[DFT (r2SCAN)] Fe5GaGe2 (space group I4/mmm): cell volume per atom = 13 Å3/atom
[r2SCAN+rVV10] ZnAl2TaS6 (space group P2/m): cell volume per atom = 18 Å3/atom